orthorhombic nickel silicide NiSi [#62], sulfur atoms randomly occupying silicon lattice sites, 12% of Si sites, equivalent to 6.2 per 100 total lattice sites / DFT (PBEsol) / shortest distance from S to the nearest S: 2.84 Å / shortest distance from S to the nearest Si: 2.67 Å / shortest distance from S to the nearest Ni: 2.17 Å / shortest distance from Si to the nearest Si: 2.57 Å / shortest distance from Si to the nearest Ni: 2.23 Å / shortest distance from Ni to the nearest Ni: 2.51 Å